{"formula": "ClF3 on GaN(0001) with 75% of top Ga sites capped by OH and 25% by H2O", "case": "coverage 0.95 per nm², reacted: split into OFCl (with O from the surface, unbound) and 2 × F (on Ga), 2 Cl-F bonds opened", "xc": "r²SCAN+rVV10", "remark": "not checked against measurements; the slab has an unscreened polarization field; the surface is metastable, as it has a lower form; other products may be lower", "ΔE_ads, reactive, from the gas phase (exothermic < 0) [eV]": -2.57}